DFT results

Ga₂InAsSb₂ (space group No. 44), +4.5% axial strain in the [001] direction by DFT (r2SCAN) -> strain energy per atom 11.06 meV/atom, uniaxial normal stress (compression negative) 2.853 GPa
HfNbN (space group No. 65) by HISS -> mean atomic volume 14 Å³ per atom
In₄N₂PAs (space group No. 82), +3% equibiaxial strain in (001) by DFT-PBEsol -> mean atomic volume 21 Å³ per atom
CaYRu₂Si₂ (space group No. 99) by DFT (r2SCAN) -> ρλ product along [001] 32.86 10⁻¹⁶ Ω m²